First-principles data

Formula  Symmetry  System  Method  Volume [Å³ per atom]
Zr5Sn2Te2S10  Pm  no spin  r2SCAN+rVV10  25.4
cesium nickel chloride Cs<sub>3</sub>NiCl<sub>5</sub>  No. 63  -  r2SCAN+U  31.9
Y-Ti-Cu-In compound YTiCu<sub>2</sub>In  No. 136  spin-restricted  r2SCAN meta-GGA  18.1
Ti6Co8Ni8Si7  Fm-3m  -  r2SCAN meta-GGA  11.7
Ga2SnTeSe2  P3m1  -  r2SCAN+rVV10  28.8
TiZnSn  P63/mmc  no spin  r2SCAN meta-GGA  17.7
palladium cadmium arsenide Pd<sub>2</sub>CdAs  No. 63  -  r2SCAN meta-GGA  17.3
gold gallium oxide AuGaO<sub>2</sub>  No. 166  -  r2SCAN+rVV10  11.9
uranium nickel antimonide U<sub>3</sub>Ni<sub>3</sub>Sb<sub>4</sub>  No. 220  -  r2SCAN+rVV10  20.7
LiYCu2As2  P-3m1  -  r2SCAN meta-GGA  16.4
strontium manganese hydride SrMnH<sub>8</sub>  No. 137  -  DFT (PBE)  8.7
monoclinic CeRu5Al4  C2/m  -  DFT (PBE)  14.8